crystal; symmetry; method; result
YPd2Sb2; P4/nmm; r2SCAN meta-GGA; "reflectivity at 450 nm 46 %; reflectivity at 550 nm 53 %; reflectivity at 633 nm 55 %; reflectivity at 650 nm 55 %"
H1 K1 Mn1 O10 P3; C2/c; r2SCAN+U; "hole effective mass mh* at 2° from [001] 3.0 m₀; effective hole mass parallel to b 3.2 m₀; hole eff. mass (2° from bc-plane normal) 44 m₀"